tetragonal ScZrTi2P2 (scandium zirconium titanium phosphide) [No. 107], Cl_{P} center (next to 4 Sc, 4 Ti and 1 Zr), 1 out of 10 | r2SCAN+SOC (remark: doubtful: it includes the strain energy of another functional's geometry) | substitution energy: 1.67 eV
intermetallic Sr2PdIn2, (001)-oriented film, roughly 11 angstroms thick, using the ordered phase's crystallographic axes | r2SCAN | density of states within about 0.2 eV of the Fermi level: 0.734 states/eV per atom
tetragonal ScZrTe (scandium zirconium telluride) [No. 129], (101)-oriented surface, slab thickness = 10.9 Å | mBEEF | density of states within about 0.2 eV of the Fermi level: 1.081 states/eV per atom
tetragonal intermetallic Ti6RhCu(100) [No. 139], slab thickness = 10.6 Å | BEEF-vdW | density of states within about 0.2 eV of the Fermi level: 1.302 states/eV per atom
Sr2LuNbO6 [P21/c], (010) surface, 5.8 Å film | r2SCAN+D3(BJ) | electron affinity: 1.46 eV
orthorhombic Ba4Ga3Ge (barium gallium germanide) [No. 25], neutral V_{Ga} center (site 2 of 3), 32-atom cell, μ_i = μ_i(pure element) | SOGGA11 (remark: doubtful: it includes the strain energy of another functional's geometry) | formation energy: 1.02 eV
monoclinic Ga2Se3, Hg_{Ga} center (site 2 of 2), 1 out of 20 | PBEsol+D3 (remark: doubtful: the moment doesn't fit the electron count, so bands are partly filled on this k-mesh) | computed widest gap near the Fermi level: 1.012 eV | computed gap between filled and empty levels: 0.000 eV; vs measured: undoped Ga2Se3 (β, Cc): band gap 1.98 eV (300 K, electrical)
orthorhombic Mn(010) [No. 63], slab thickness = 13.7 Å | PBEsol | work function: 4.75 eV; vs measured: Mn (I-43m): work function 4.1 eV (photoelectric)
Sc2ZrPd3 [P4/mmm], neutral Pd vacancy (8-fold site), 24-atom cell | PBEsol | density of states within about 0.4 eV of the Fermi level: 0.941 states/eV per atom
trigonal ordered In0.375Ga0.625Se [No. 156], Pb_{Ga} center (site 4 of 5), 1 out of 15 | r2SCAN+rVV10 (remark: doubtful) | net spin moment of the cell: 0.333 μB | largest spin moment on one atom: 0.046 μB
trigonal TaWMoN3 (tantalum tungsten molybdenum nitride) [No. 143], Ru_{Mo} center, 1 out of 6 | PET-OMat-S (machine-learned potential) | substitution energy: 1.27 eV
hexagonal TbCuGe (terbium copper germanide) [No. 186], (11-20)-oriented surface, slab thickness = 4.2 Å | PBEsol | mean distance to the nearest neighbour: 2.519 Å | distance between the film's outermost nuclei: 2.165 Å | shortest distance between two atoms: 2.431 Å
rhombohedral MgSnF6 (magnesium tin fluoride) [No. 148], (11-20)-oriented surface, slab thickness = 13.3 Å | HSE06 | electron affinity: 4.02 eV
cubic BaOs4Sb12 (barium osmium antimonide) [No. 204], neutral V_{Os} center, 34-atom cell, μ_i = μ_i(pure element) | r2SCAN+SOC (remark: doubtful: it includes the strain energy of another functional's geometry) | formation energy: 1.23 eV
Cu2Ga2SeTe3 [C2], neutral Se vacancy, 32-atom cell | r2SCAN | mean outward shift of the defect site's first shell of neighbours: 0.105 Å | largest shift of a host atom: 0.732 Å
monoclinic intermetallic SrAg9Zn3 [No. 12] | HSE06 | density of states within about 0.4 eV of the Fermi level: 0.295 states/eV per atom